Calculated properties

Task: estimate the RPBE//r²SCAN+rVV10 result for the reaction Al* + 3 F* + 2 SiBr4(g) → Al vacancy + AlFBr2(g) + 2 SiFBr3(g) at a top Al atom (originally bonded to 5 F) on amorphous AlF3 model (1.39 nm^2 surface supercell) (remark: r2SCAN+rVV10 missed its lab check on which materials etch; one site of one small amorphous model).
Answer: energy change of the overall reaction per etched atom 1.90 eV

Task: estimate the r²SCAN+rVV10 result for the reaction Hf* + 4 F* + 2 HI(g) → Hf vacancy + HfF2I2(g) + 2 HF(g) at a top Hf atom (originally bonded to 6 F) on HfF4(100) slab (1.52 nm^2 surface supercell) (remark: this method missed its lab check on which materials etch).
Answer: energy change of the overall reaction per etched atom 4.29 eV